Computed values

β-ZnP₂ by a search for surface states (r²SCAN) (remark: may differ on a face or cut of like energy) -> computed reach of empty surface states into the gap 0.00 eV, computed reach of filled surface states into the gap 0.00 eV, computed part of the gap that surface states fill 0.00 eV
orthorhombic Lu₂Mo₃O₁₂ by PBE0 -> net magnetic moment 0.0 μB/atom
Y7HgZr8N16 (P-1) by PBEsol -> formation energy -1.7 eV/atom
(100)-oriented orthorhombic Ta₂Ni₅ surface (Ibam), no spin by r²SCAN -> surface energy 2.5 J/m2